Computed values

## Ti3Te4 (space group P63/m), on the lattice of Sb3Te4
DFT (PBEsol) results
D(E) averaged from about 0.4 eV below to about 0.4 eV above EF: 1.085 states/eV per atom

## PdPbS (space group Pca21), with the lattice vectors of PdSnS
BEEF-vdW results
D(E) averaged from about 0.4 eV below to about 0.4 eV above EF: 0.304 states/eV per atom

## CoRu5Sn6 (space group C2/m)
DFT-LDA results
D(E) averaged from about 0.4 eV below to about 0.4 eV above EF: 1.166 states/eV per atom
spin polarization near the Fermi level: -15.38 %
highest spin moment of any atom: 0.891 μ_B

## Re3WTe2S2Se4 (space group Pm)
r2SCAN+rVV10 results
D(E) averaged from about 0.4 eV below to about 0.4 eV above EF: 0.342 states/eV per atom